Calculated properties

Be3ZnSe4 (P-43m, #215), P = 8 GPa
functional: PBEsol
lowest optical phonon at the zone centre (negative if imaginary): 94.26 cm⁻¹
mean electronic relative permittivity: 6.525
mean lattice thermal conductivity at 300 K: 34.53 W/(m K)
mean lattice thermal conductivity at 300 K with a single isotope of each element: 40.09 W/(m K)
long-wavelength refractive index (mean over directions): 2.554
birefringence (extraordinary less ordinary index): 0.000

Li2CaMgBrCl5 (P1)
functional: r²SCAN+D3(BJ)
remark: doubtful
mean electron mass: 1.24 m_e